fluorite-type cobalt disilicide, (111) surface plane, film 6.2 angstroms in thickness / r²SCAN / workfunction 5.29 eV; vs experimental value: CoSi2 (Fm-3m): work function = 4.62 eV (polycrystal)
SnGe2CSi8 (C2) / r²SCAN / mass density 3.551 g/cm³ / mean nearest-neighbour distance 2.223 Å / unit-cell parameter a 5.372 Å / cell parameter along the b axis 16.14 Å / c lattice constant 5.400 Å / β (conventional cell) 90.02 degrees
TiSn3O8 (P3m1) / LDA+U (remark: doubtful: it includes the strain energy of another functional's geometry) / ΔE_mix vs. P63/mmc TiO2 and P63/mmc SnO2 -13.91 meV per atom
hexagonal Ti3Sn, (0001) surface plane, film 9.5 angstroms in thickness / AM05 / computed band-gap energy 0.00 eV
Mg2H2O3 (P-3m1), sheet, 2 layers / optB88-vdW / E_vac − E_VBM 4.14 eV
In6Te5S, two-dimensional structure / HSE (remark: doubtful: it includes the strain energy of another functional's geometry) / ΔE_mix vs. isostructural 2D InTe and 2D InS 8.404 meV per atom
LaCu2Ge2 (I4/mmm) / PBE+D3(BJ) / N(E) within ~0.4 eV of EF 0.260 states/eV per atom
SnGe2O6 (C2) / GGA-PBEsol / V/N 14.7 Å³ per atom